## K1 Nd1 O2 (space group No. 166), +1.5% (10-10) biaxial strain
DFT-PBEsol results
a: 3.550 Å
unit-cell edge length c: 18.77 Å
crystallographic density D_x: 5.177 g/cc
mean NN distance: 2.473 Å
shortest Nd nearest-neighbour distance: 2.358 Å
first-shell Nd bond distance (max.): 2.380 Å
experimental value: unstrained K1 Nd1 O2 (α-NaFeO2 type, R-3m): a = 3.59, c = 18.65 Å (X-ray powder diffraction), density 5.15 g/cm³ (powder, directly measured, not X-ray density)

## Al1 Ga7 Se7 Te1 (space group No. 156), -1% uniaxial strain parallel to [1-100]
HSE06+D3 results
a: 3.772 Å
unit-cell edge length c: 33.20 Å
crystallographic density D_x: 4.823 g/cc
mean NN distance: 2.461 Å
shortest Te nearest-neighbour distance: 2.586 Å
first-shell Te bond distance (max.): 2.590 Å

## Hf1 O8 Ti2 V1 (space group No. 21), +1.6% (100) biaxial strain
DFT-r2SCAN results
a: 5.326 Å
lattice parameter b: 9.855 Å
unit-cell edge length c: 5.514 Å
crystallographic density D_x: 5.200 g/cc
mean NN distance: 1.950 Å
shortest V nearest-neighbour distance: 1.918 Å

## PbSrTi2O6 (space group P4/mmm), at 4 GPa
DFT-r2SCAN results
a: 3.899 Å
unit-cell edge length c: 7.805 Å
crystallographic density D_x: 6.808 g/cc
mean NN distance: 2.107 Å
shortest O nearest-neighbour distance: 1.939 Å
first-shell O bond distance (max.): 1.963 Å